DFT results

With transition-state theory on rev-vdW-DF2//r²SCAN+rVV10, we obtain for tricarbonyl(trimethylenemethane)ruthenium adsorbed on a full inhibitor layer of butyl(dimethylamino)dimethylsilane (bound by SiMe2(nBu)(NMe2) + H* → SiC6H15* + C2H7N; 2.1 per nm²), less one molecule per cell, on amorphous SiO2 with 4.1 OH per nm² (1.45 nm² cell, gas at 10 Pa) (remark: not checked against measurements; one patch of a glass that a learned potential made; the slab has a lower form; with estimated vibrations) a log10 of the equilibrium fractional coverage by the intact molecule, ignoring reactions (250 °C) of -9.0.